{"formula": "gaseous TiCpBr", "case": "name: bromo(cyclopentadienyl)titanium", "xc": "ωB97X-D3(BJ)", "Hirshfeld atomic charge of Ti [e]": 0.36, "Hirshfeld partial charge on the cyclopentadienyl (Cp) ligand [e]": -0.07, "Hirshfeld atomic charge of Br [e]": -0.28, "net Hirshfeld spin population at the Ti site": 1.81, "Hirshfeld spin population of the cyclopentadienyl (Cp) group": 0.17, "net Hirshfeld spin population at the Br site": 0.03}
{"formula": "gaseous Ti(NEt2)", "case": "name: (diethylamido)titanium", "xc": "ωB97X-D3(BJ)", "remark": "a ground state's spin is unsure", "Hirshfeld atomic charge of Ti [e]": 0.15, "Hirshfeld fragment charge q(NEt2) [e]": -0.15, "net Hirshfeld spin population at the Ti site": 2.87, "diethylamido ligand spin population (Hirshfeld)": 0.13}
{"formula": "gaseous TiCpBr2", "case": "name: dibromo(cyclopentadienyl)titanium", "xc": "ωB97X-D3(BJ)", "Hirshfeld atomic charge of Ti [e]": 0.32, "Hirshfeld partial charge on the cyclopentadienyl (Cp) ligand [e]": 0.10, "charge on each bromine atom by Hirshfeld partitioning [e]": -0.20, "net Hirshfeld spin population at the Ti site": 0.95, "Hirshfeld spin population of the cyclopentadienyl (Cp) group": 0.05, "Hirshfeld spin population per Br atom": 0.00}
{"formula": "gaseous TiCl3(NH2)", "case": "name: amidotrichlorotitanium", "xc": "ωB97X-D3(BJ)", "Hirshfeld atomic charge of Ti [e]": 0.47, "minimum Hirshfeld atomic charge q(Cl) [e]": -0.16, "most positive Hirshfeld charge on a single Cl atom [e]": -0.14, "Hirshfeld charge of the amido ligand [e]": -0.03}
{"formula": "gaseous TiCp(NH2)2⁻", "case": "triplet, anion of: diamido(cyclopentadienyl)titanium", "xc": "ωB97X-D3(BJ)", "Hirshfeld atomic charge of Ti [e]": 0.15, "Hirshfeld partial charge on the cyclopentadienyl (Cp) ligand [e]": -0.43, "Hirshfeld charge per amido ligand [e]": -0.37, "net Hirshfeld spin population at the Ti site": 1.67, "Hirshfeld spin population of the cyclopentadienyl (Cp) group": 0.23, "Hirshfeld spin population ρs of each NH₂ ligand": 0.05}
{"formula": "gaseous Ti(NH2)2(NMe2)2⁺", "case": "doublet, cation of: diamidobis(dimethylamido)titanium", "xc": "ωB97X-D3(BJ)", "Hirshfeld atomic charge of Ti [e]": 0.60, "Hirshfeld charge per amido ligand [e]": -0.05, "lowest net charge (Hirshfeld) on an individual dimethylamide ligand [e]": 0.12, "most positive Hirshfeld fragment charge of a dimethylamido (NMe2) ligand [e]": 0.39, "net Hirshfeld spin population at the Ti site": -0.06, "Hirshfeld spin population ρs of each NH₂ ligand": 0.02}
{"formula": "gaseous TiCp(NH2)", "case": "name: amido(cyclopentadienyl)titanium", "xc": "ωB97X-D3(BJ)", "Hirshfeld atomic charge of Ti [e]": 0.34, "Hirshfeld partial charge on the cyclopentadienyl (Cp) ligand [e]": -0.10, "Hirshfeld charge of the amido ligand [e]": -0.24, "net Hirshfeld spin population at the Ti site": 1.81, "Hirshfeld spin population of the cyclopentadienyl (Cp) group": 0.16, "Hirshfeld spin population of the amido group": 0.03}
{"formula": "gaseous TiCl3(OPh)", "case": "name: trichloro(phenoxo)titanium", "xc": "ωB97X-D3(BJ)", "Hirshfeld atomic charge of Ti [e]": 0.49, "charge on each chlorine atom by Hirshfeld partitioning [e]": -0.14, "Hirshfeld charge on the phenoxo ligand [e]": -0.06}